{"compound": "Si vacancy near the interface of HfO₂/SiO₂ on Si₀.₇₅Ge₀.₂₅(001) strained in-plane to Si", "system": "site 3.1 Å inside Si₀.₇₅Ge₀.₂₅ from interface 4, where the lower (001) face of Si₀.₇₅Ge₀.₂₅ meets SiO₂, with 2 Ge and 2 Si nearest neighbours", "method": "HSE06", "remark": "one site in one model; shallow levels aren't counted; a nearby site is lower; a lower state of another sort isn't counted", "thermodynamically stable charge state for EF at the Si₀.₇₅Ge₀.₂₅ valence band maximum [e]": 0.00, "q (EF at Si₀.₇₅Ge₀.₂₅ CBM) [e]": -2}
{"compound": "silicon vacancy near the interface between SiO₂ and Si₀.₇₅Ge₀.₂₅(001) strained to the Si lattice", "system": "5.0 Å deep in Si₀.₇₅Ge₀.₂₅ from interface 1, site coordinated by 1 Ge and 3 Si", "method": "HISS", "remark": "one site in one model; shallow levels aren't counted", "thermodynamically stable charge state for EF at the Si₀.₇₅Ge₀.₂₅ valence band maximum [e]": 1, "q (EF at Si₀.₇₅Ge₀.₂₅ CBM) [e]": -2}
{"compound": "Si vacancy with added 2 H near the interface of pseudomorphic Si0.75Ge0.25 on Si(001)", "system": "3.4 Å from interface 1 on the Si₀.₇₅Ge₀.₂₅ side", "method": "TASK", "remark": "one site in one model; shallow levels aren't counted", "thermodynamically stable charge state for EF at the Si₀.₇₅Ge₀.₂₅ valence band maximum [e]": 0.00, "q (EF at Si₀.₇₅Ge₀.₂₅ CBM) [e]": -1}